Computed values

| compound | symmetry | system | functional | remark | minimum incident H ion energy to transfer the threshold displacement energy (any surviving defect) [eV] | minimum incident He ion energy to transfer the threshold displacement energy (any surviving defect) [eV] | minimum incident B ion energy to transfer the threshold displacement energy (any surviving defect) [eV] | minimum incident F ion energy to transfer the threshold displacement energy (any surviving defect) [eV] | minimum incident Ar ion energy to transfer the threshold displacement energy (any surviving defect) [eV] | minimum incident As ion energy to transfer the threshold displacement energy (any surviving defect) [eV] |
|---|---|---|---|---|---|---|---|---|---|---|
| Si | Fd-3m | recoiling Si atom, bonded to 4 Si, 144-atom cell at 0 K, kicked along [-1 -0.48 0.9], 16° from pointing at a bonded neighbour, on a line that passes 0.7 Å from the Si atom 2.3 Å ahead | r²SCAN molecular dynamics | not checked against measurements; may be too low, as the damage wasn't relaxed; from the kinematics of one head-on collision with a free atom | 102 | 31.4 | 17.1 | 14.2 | 14.1 | 17.3 |